Simulation summary

Calculations on Ca2 Ce1 Se6 Tl3 (C2/m, monoclinic) with r2SCAN+rVV10 yield a free-carrier plasma frequency of 1.70 eV, an rms band velocity at the Fermi level of 2.35 ×10⁵ m/s, a ρλ of 44.2 ×10⁻¹⁶ Ω m², a lowest plasma frequency ωp of 1.52 eV, a largest principal plasma frequency of 1.97 eV and a product of resistivity and electron mean free path along the most favourable axis of 33.5 ×10⁻¹⁶ Ω m².
Calculations on Ir2 Ti1 V1 (Amm2, orthorhombic) with r²SCAN yield a magnetization M of 0.0 μB/atom.
With r2SCAN+rVV10, we obtain for Te6 Y5 (C2/m, monoclinic) a hyperbolic bandwidth of 0.00 eV and a mean imaginary part of the interband dielectric function from 800 to 2500 nm of 7.9.
With r2SCAN+rVV10, we obtain for Ag1 S4 Ta1 Tl2 (P21/c, monoclinic) a second-order elastic constant C11 of 47.5 GPa, a second-order elastic constant C12 of 21.7 GPa, a second-order elastic constant C13 of 18.1 GPa, a second-order elastic constant C22 of 49.5 GPa, a second-order elastic constant C23 of 26.7 GPa and a second-order elastic constant C33 of 47.6 GPa.
With r²SCAN, we obtain for the 119Sn Mössbauer spectrum of Sr3Sn2N2 (I4/mmm) a tin isomer shift referenced to SnO2 or CaSnO3 of 2.02 mm/s, a Mössbauer quadrupole splitting of tin of 1.53 mm/s, a Vzz(Sn) of -18.5 ×10²¹ V/m² and an asymmetry parameter η of the Sn EFG tensor of 0.00.
Calculations on Bi1 Ti1 (P63/mmc, hexagonal) with r²SCAN yield a calculated energy band gap of 0.0 eV.
With HSE, we obtain for Cs2 I4 O11 (P63, hexagonal) a calculated energy band gap of 4.2 eV.
Calculations on LiSi2As3 (Cc) with r²SCAN yield a closest Si–As contact distance of 2.30 Å and a closest Li–As contact distance of 2.44 Å.